Calculated properties

| compound | system | theory | remark | result |
|---|---|---|---|---|
| amorphous In-Ga-Zn-O (In:Ga:Zn = 1:2:1) | Ga atom (with a share of the trapped electrons; neighbours O at 1.91, 1.91 and 1.95 Å; nearest metal Ga at 2.48 Å; 1.52 Å from the defect) at an O vacancy (charge 0; the missing O was bonded to 1 In and 2 Ga; nearest metals Ga at 1.5 Å, Ga at 1.8 Å, In at 2.9 Å, In at 2.9 Å and Zn at 3.2 Å) | r²SCAN | a learned potential made the glass | excess s-electron population in the atomic sphere over that of the same atom in the absence of the defect 0.09 |
| reaction of TiCl<sub>4</sub> with HBr to form TiBrCl<sub>3</sub> and HCl in the gas phase | - | ωB97M-V//ωB97X-D3(BJ) | this method missed its lab check on activation energies | activation enthalpy at 298 K relative to the separated reactants on the singlet surface 60.4 kJ mol⁻¹ |
| wurtzite-structure ZnO(10-10) fluorinated with 11.9 F/nm² | etch step *ZnF + *O + HF(g) + HF(g) → *ZnF-F + *O-H + HF(g), where F is shared with Zn and Zn (HF splitting its H-F bond over ZnF and O, with a second HF as the proton's relay), at a site with one Zn that starts bonded to O at 1.88, O at 1.93, O at 1.99 and F at 2.05 Å, 1.34 nm² cell | r²SCAN+rVV10 | not checked against measurements; the surface is metastable, as it has a lower form | energy of co-adsorption of both molecules prior to reaction (exothermic negative) -1.29 eV; reaction energy from separated reactants to separated products -1.13 eV; energy of reaction from infinitely separated reactants to surface-bound products prior to desorption -1.86 eV; energy required to desorb the volatile reaction product 0.73 eV |
| amorphous In-Ga oxide (In:Ga = 2:1) | O atom (bonded to 2 In and 2 Ga at 1.86 to 2.26 Å), defect-free, quenched sample 8 | r²SCAN with semicore states | such values missed their lab check; a learned potential made the glass | ¹⁷O quadrupolar coupling constant C_Q -2.44 MHz |